Calculations on MoRhRuSi (space group I4/mmm) with PET-OMat-S (machine-learned potential) yield a shear modulus (Hill average) of 137.4 GPa, a Young's modulus (Hill average) of 348.7 GPa, a highest zone-centre vibration of the computed cell of 364.9 cm⁻¹, a Poisson's ratio (Hill average) of 0.269, a longitudinal speed of sound in a polycrystal of 6.610 km/s and a transverse speed of sound in a polycrystal of 3.718 km/s.